Computed values

compound  system  functional  remark  result
Ge(111) surface covered with adsorbed chlorine  reaction SiH4(g) + Cl* → SiH3* + HCl(g) (exchange with a surface group; the two bonds swap partners) at a surface Ge atom, 1.25 nm² supercell  HSE06-D3(BJ)//r²SCAN+rVV10  not checked against measurements  forward reaction barrier from the adsorbed state 2.40 eV; saddle-point energy relative to the separated reactants 2.22 eV; reverse barrier from the adsorbed products 2.40 eV; overall barrier height, largest energy difference between any state and a later, higher one, counting desorption 2.40 eV
amorphous SiO₂ with 4.1 Si-CH₃ groups/nm²  reaction MoCl5 → MoCl4* + Cl* (opening one of the surface's Si-O bonds), surface cell area 1.45 nm²  HSE06-D3(BJ)//r²SCAN+rVV10  r2SCAN+rVV10 missed its lab check on barriers; may include the release of crowding strain; one patch of a glass that a learned potential made; the slab may have a lower form  transition-state energy relative to the adsorbed state 1.83 eV; E_TS − E(separated reactants) 1.08 eV
fluorinated monoclinic HfO2(-111), with 18.3 F per nm²  ligand transfer F* + TiCl4 → Cl* + TiFCl3, which hands Cl to a top Hf atom (originally bonded to 5 F and 3 O), 1.31 nm² cell  r²SCAN+rVV10  this method missed its lab check on barriers; a higher saddle may lie on the way; the saddle may be that of another motion; the starting site has a lower form; the surface is metastable, as it has a lower form  intrinsic barrier from the adsorbed state 0.40 eV; transition-state energy vs. reactants at infinite separation -0.30 eV; reverse barrier from the adsorbed products 0.09 eV
bare TiSi₂(001) in the C54 phase  reaction Ru(acac)2(CO)2 → Ru(acac)2(CO)* + CO* (with further changes of bonds; Ru(acac)2(CO)2 = bis(acetylacetonato)dicarbonylruthenium), surface cell area 1.57 nm²  optB88-vdW//r²SCAN+rVV10  r2SCAN+rVV10 missed its lab check on barriers; a lower path may exist; a lower, reacted state exists; includes a rearrangement of the surface; the adsorbed molecule has a nearly broken bond; the slab has a lower form  transition-state energy relative to the adsorbed state 2.35 eV
clean silicon (001) surface with a 2×1 reconstruction  reaction Ge (adatom) + Si (top layer) → Ge (top layer) + Si (adatom) (an adatom's exchange into the top layer), 2.36 nm² supercell  rev-vdW-DF2//r²SCAN+rVV10  not checked against measurements; a bare dimer is flat rather than buckled in some state; a structure isn't fully relaxed; its electronic state is in doubt; the path was followed in a higher electronic state  energy barrier 1.23 eV; reverse barrier 0.69 eV
hydroxylated β-Ga₂O₃(010) with 5.8 terminal and 5.8 bridging OH/nm²  reaction O-H* + ZnCl2 → O-ZnCl* + HCl (first ligand exchange), 1.37 nm² supercell  rev-vdW-DF2//r²SCAN+rVV10  r2SCAN+rVV10 missed its lab check on barriers; a higher saddle may lie on the way; a lower path may exist; the saddle covers only a later part of the step  ΔE‡ (from the start of the path) 1.08 eV; saddle-point energy relative to the separated reactants -0.29 eV; reverse barrier from the adsorbed products 0.68 eV
4H-SiC(0001), with one OH on each top Si atom  reaction OH* + aniline → NHPh* + H2O, 0.98 nm² cell  rev-vdW-DF2//r²SCAN+rVV10  r2SCAN+rVV10 missed its lab check on barriers; a higher saddle may lie on the way; an unconfirmed saddle; on the hexagonally stacked one of this polytype's two terraces  transition-state energy relative to the adsorbed state 3.19 eV; E_TS − E(separated reactants) 2.64 eV
α-AlF₃(112̄0)  ligand transfer F* + TiCl4 → Cl* + TiFCl3, which hands Cl to a top Al atom (originally bonded to 5 F), 1.39 nm² supercell  RPBE//r²SCAN+rVV10  r2SCAN+rVV10 missed its lab check on barriers; a higher saddle may lie on the way; a ligand has nearly transferred in the adsorbed state; a lower path may exist  intrinsic barrier from the adsorbed state 0.75 eV
clean copper (111) surface  reaction RuCpEt(CO)2 → Ru(C5H5)(CO)2* + Et* (RuCpEt(CO)2 = dicarbonyl(cyclopentadienyl)(ethyl)ruthenium), surface cell area 0.88 nm²  RPBE//r²SCAN+rVV10  r2SCAN+rVV10 missed its lab check on barriers; a lower path may exist; the saddle may be that of another motion  transition-state energy relative to the adsorbed state 1.26 eV; E_TS − E(separated reactants) 1.73 eV
clean TiN (100) facet  reaction Ru(EtCp)(dmpd) → Ru(EtCp)* + dmpd* (Ru(EtCp)(dmpd) = (2,4-dimethylpentadienyl)(ethylcyclopentadienyl)ruthenium) at a full inhibitor layer of aniline (bound by aniline → C6H6N* + ½ H2; 4.5 per nm²), less one molecule per cell,, surface cell area 1.78 nm²  optB88-vdW//r²SCAN+rVV10  not checked against measurements; a structure isn't fully relaxed; from a constrained structure, not a true saddle; its electronic state is in doubt; the inhibitors move aside, over an unknown barrier  transition-state energy relative to the adsorbed state 4.23 eV
otherwise H-covered Si(110)  reaction GeCl4(g) → GeCl3* + Cl* (dissociative adsorption) at two bonded surface atoms (bare Si and bare Si), 1.25 nm² cell  r²SCAN+rVV10  this method missed its lab check on barriers  forward reaction barrier from the adsorbed state 0.09 eV; saddle-point energy relative to the separated reactants -0.29 eV; reverse barrier 2.70 eV; overall activation energy, largest rise from any state to a later one 0.09 eV
otherwise clean Si0.75Ge0.25(001)-2×1  reaction Cl* + H* → HCl(g) (recombinative desorption) at neighbouring atoms of two dimers in one row (Si-Cl and Si-H), 2.41 nm² cell  rev-vdW-DF2//r²SCAN+rVV10  r2SCAN+rVV10 missed its lab check on barriers; no saddle was found; one random arrangement of the alloy  energy barrier 2.43 eV